Calculated properties

| formula | symmetry | system | theory | atomic volume [Å³ per atom] |
|---|---|---|---|---|
| Ni2Ca2O5 | P4/mmm, tetragonal | - | r2SCAN | 11.0 |
| NiCo3Zr2Si4 | C222, orthorhombic | - | SevenNet-l3i5 (machine-learned potential) | 13.6 |
| MoLiKO4 | I-4, tetragonal | - | r2SCAN | 18.8 |
| Sn12Cr | Im-3, cubic | - | HSE06 | 26.4 |
| PbPd7 | Fm-3m, cubic | under 6 GPa | PBEsol | 15.0 |
| Cd3Hg3S2Se4 | P3m1 | - | Stillinger-Weber (force field) | 26.9 |
| AlNbHf2 | Cmcm, orthorhombic | -2% [001] uniaxial strain | PBEsol | 18.7 |
| Sc5In4Ga | P4/mmm | - | PET-OMAD-S (machine-learned potential) | 20.9 |